When S replacing As (S_{As}) in wurtzite GaAs (P6_3mc, no. 186) (1 in 24) is calculated with r2SCAN, the unit cell dimension a is 4.004 angstrom, the c is 6.575 angstrom, the mean distance between the dopant and its 4 nearest neighbours is 2.484 angstrom and the atomic volume change ΔΩ/Ω_0 is 0.413 %.
We ran r2SCAN on Sb replacing Cu (Sb_{Cu}) in 2H-YCuO2 (P6_3/mmc, no. 194) (1 in 8) and found that its unit cell dimension a is 3.523 angstrom, its c is 11.57 angstrom, its mean distance between the dopant and its 2 nearest neighbours is 2.151 angstrom and its atomic volume change ΔΩ/Ω_0 is 1.564 %.
When Ag replacing Cu (Ag_{Cu}) in Cu2Al2Se3Te (C2, no. 5) (12.5% Ag) is calculated with HSE06, the unit cell dimension a is 12.62 angstrom, the b is 5.775 angstrom, the c is 5.805 angstrom, the mean distance between the dopant and its 4 nearest neighbours is 2.647 angstrom and the atomic volume change ΔΩ/Ω_0 is 1.536 %.
We ran r2SCAN on HfZrNiSi3 (Pm, no. 6) and found that its unit cell dimension a is 3.752 angstrom, its b is 3.654 angstrom, its c is 7.272 angstrom, its calculated density is 7.118 g/cm³, its average nearest-neighbor distance is 2.594 angstrom and its mean interatomic distance between hafnium and its 10 nearest neighbouring atoms is 2.734 angstrom.
We ran HSE06 on Te replacing Br (Te_{Br}) (site 2 of 2) in Cs4HClBr2 (P2/m, no. 10) (1 in 8) and found that its unit cell dimension a is 8.628 angstrom, its b is 5.039 angstrom, its c is 8.771 angstrom, its mean distance between the dopant and its 6 nearest neighbours is 3.838 angstrom and its atomic volume change ΔΩ/Ω_0 is 1.156 %.
We ran r2SCAN on Sb replacing Se (Sb_{Se}) (next to 1 Bi and 3 In) in In2BiSe4 (Imma, no. 74) (1 in 16) and found that its unit cell dimension a is 8.324 angstrom, its b is 8.416 angstrom, its c is 11.95 angstrom, its mean distance between the dopant and its 4 nearest neighbours is 2.875 angstrom and its atomic volume change ΔΩ/Ω_0 is 1.034 %.
When Ag substituting for Au (next to 6 Bi and 2 Cu) in Au2Cu4Sn3Bi3 (P3m1) (1 in 6) is calculated with r2SCAN, the unit cell dimension a is 4.337 angstrom, the c is 15.79 angstrom, the mean distance between the dopant and its 8 nearest neighbours is 2.900 angstrom and the atomic volume change ΔΩ/Ω_0 is -0.033 %.
When Sn replacing In (Sn_{In}) (site 3 of 8) in In4S3Se3 (Pm, no. 6) (1 in 16) is calculated with rVV10, the unit cell dimension a is 9.836 angstrom, the b is 3.961 angstrom, the c is 13.75 angstrom, the mean distance between the dopant and its 6 nearest neighbours is 2.747 angstrom and the atomic volume change ΔΩ/Ω_0 is 0.392 %.
We ran PBEsol on Ga replacing Co (Ga_{Co}) in Fe2Co (P-3m1, no. 164) (1 in 9) and found that its unit cell dimension a is 3.967 angstrom, its c is 2.437 angstrom, its mean distance between the dopant and its 8 nearest neighbours is 2.472 angstrom and its atomic volume change ΔΩ/Ω_0 is 0.319 %.
When Cd2Zn2S3Te (Pm, no. 6) is calculated with r2SCAN, the unit cell dimension a is 6.735 angstrom, the b is 4.112 angstrom and the c is 7.092 angstrom.
When Se substituting for P in LaRhP (P63/mmc) (1 in 8) is calculated with r2SCAN, the unit cell dimension a is 4.152 angstrom, the c is 8.338 angstrom, the mean distance between the dopant and its 3 nearest neighbours is 2.515 angstrom and the atomic volume change ΔΩ/Ω_0 is 0.668 %.
When C replacing N (C_{N}) (site 2 of 2) in Ga3N2P (P31m, no. 157) (1 in 12) is calculated with r2SCAN, the unit cell dimension a is 5.894 angstrom, the c is 5.626 angstrom, the mean distance between the dopant and its 4 nearest neighbours is 1.955 angstrom and the atomic volume change ΔΩ/Ω_0 is 0.313 %.